Computed values

crystal & space group & case & method & mean atomic volume [Å3/atom] \\
\hline
WMoRhAl9 & P312 & - & MACE-MPA-0 (machine-learned potential) & 15.0 \\
orthorhombic GaB₃P₂Sb₂ & Cmm2 & - & r2SCAN meta-GGA & 16.9 \\
tetragonal InZr₂ & I4/mmm & - & SG4 & 22.0 \\
tetragonal Au₄La & I4/mmm & - & r2SCAN meta-GGA & 21.7 \\
rhombohedral Cd₄MgSe₅ & R3m & -1.2% biaxial strain in the (0001) plane & PET-OMAD-S (machine-learned potential) & 27.4 \\
HfTiCu & P4/nmm & - & HISS+SOC & 17.0 \\
tetragonal AlGa₂N₃ & I4̄m2 & -1.5% biaxial strain in the (110) plane & mBEEF & 10.8 \\
Ca2H3Br & P-3m1 & - & BEEF-vdW & 15.7 \\
monoclinic Hf₂SSe₂Te & Pm & - & HSE06+D3(BJ) & 24.6 \\
NaTi2BiO6 & R3 & - & HSE06 hybrid DFT & 11.7 \\
orthorhombic AlCuMg & Imma & at 20 GPa & optB88-vdW & 13.4 \\
trigonal VTi₃C₂Si₂ & P3m1 & - & MACE-MPA-0 (machine-learned potential) & 12.5 \\
orthorhombic NiPtIrTi & Pmmm & - & optB88-vdW & 14.0 \\
rhombohedral AuAg₃Pd₄ & R3̄m & - & DFT (PBEsol) & 15.5 \\
ZrTa3Nb4 & P4/mmm & - & DFT (PBEsol) & 18.0 \\
rhombohedral GaInB₂N₄ & R3m & - & MS0 & 9.4 \\